- CaZr₂SeO₈ (Cmmm): r²SCAN enthalpy of formation -2.54 eV atom⁻¹
- Pb₅ZnS₃Se₃ (R3): DFT-LDA (remark: doubtful: it includes the strain energy of another functional's geometry) enthalpy of formation -0.36 eV atom⁻¹
- Y₂MnFe₃Al₄C₂ (Fmmm): GGA-PBEsol bulk modulus K 161 GPa
- Pt₄Pd₆LiCu (I4/mmm): GGA-PBEsol enthalpy of formation -0.10 eV atom⁻¹